Calculated properties

compound, space group, case, method, remark, substitution energy [eV]
WAl12, Im-3, "La substituting for W, 1 in 4", r2SCAN, -, 4.09
Li2AlBS4, I-4, "substitutional Si on the B site (SiB), substitution level 1/8", r2SCAN+D3(BJ), -, 1.47
Zr5CoPb3, P63/mcm, "substitutional Cu on the Co site (CuCo), substitution level 1/4", rev-vdW-DF2, doubtful: it includes the strain energy of another functional's geometry, 0.20
Hg2GeSiP4, I-4, "Te substituting for P, 1 in 20", PBEsol, doubtful, 0.99
TiMoTe4, P-3m1, "substitutional I on the Te site (ITe) (site 1 of 4), substitution level 1/24", LDA, doubtful: it includes the strain energy of another functional's geometry, -0.94
MnAlF5, Cmcm, "substitutional Si on the Al site (SiAl), substitution level 1/6", optPBE-vdW, doubtful: it includes the strain energy of another functional's geometry, 4.54
InAl2N2As, Cm, "substitutional P on the N site (PN) (site 1 of 4), substitution level 1/12", vdW-DF2, doubtful: it includes the strain energy of another functional's geometry, 0.36
spinel ZnGa2O4, Fd-3m, "substitutional C on the Zn site (CZn), substitution level 1/4", r2SCAN, -, 6.39
Y2CoNiB2N2, P-4m2, "Zn substituting for Co, 1 in 4", r2SCAN, -, 1.01
CaMgSn6, P4/mmm, "substitutional Ta on the Ca site (TaCa), substitution level 1/4", LDA, doubtful: it includes the strain energy of another functional's geometry, 3.07
Hf2TaS5Te, P3m1, "substitutional Cl on the S site (ClS) (site 4 of 5), substitution level 1/20", rev-vdW-DF2, doubtful: it includes the strain energy of another functional's geometry, 0.14
AgAlS2, P3m1, "Hf substituting for Ag, 1 in 9", PET-OMat-S (machine-learned potential), -, 0.06
ordered Cd0.75Zn0.25Se0.25Te0.75, Pmm2, "substitutional Al on the Cd site (AlCd) (next to 1 Se and 3 Te), substitution level 1/12", r2SCAN, doubtful, 0.91
Sr6S5Se, C2/m, "substitutional Ba on the Sr site (BaSr) (site 1 of 2), substitution level 1/24", HSE06, -, 0.16
Sc4IrCo2, R-3m, "substitutional Zn on the Co site (ZnCo), substitution level 1/8", r2SCAN, -, -0.73
Pb5Cd2Se2Te5, Cm, "substitutional Br on the Te site (BrTe) (site 2 of 5), substitution level 1/15", WC, doubtful: it includes the strain energy of another functional's geometry, -0.60
Ni2B, I4/mcm, "substitutional Na on the Ni site (NaNi), substitution level 1/16", r2SCAN+rVV10, -, 2.92
perovskite LiNiH3, -, "substitutional N on the H site (NH), substitution level 1/24", LDA, doubtful: it includes the strain energy of another functional's geometry, 1.89
LaAuZnAs2, P3m1, "substitutional Cd on the Zn site (CdZn), substitution level 1/9", BEEF-vdW, doubtful: it includes the strain energy of another functional's geometry, 0.00
Sn5Ge2Si5, P3m1, "substitutional P on the Si site (PSi) (site 5 of 5), substitution level 1/15", HSE06, -, 0.55
Ba2Au, I41/amd, "substitutional Ni on the Au site (NiAu), substitution level 1/8", HSE06, -, 1.65
Rb2SbF5, Cmcm, "substitutional Ge on the Sb site (GeSb), substitution level 1/4", r2SCAN, -, 0.82
TiSe3, P21/m, "substitutional Te on the Se site (TeSe) (site 3 of 3), substitution level 1/24", rVV10, -, 0.64
pyrite-type GeN2, Pa-3, "F substituting for N, 1 in 16", SevenNet-l3i5 (machine-learned potential), -, -2.13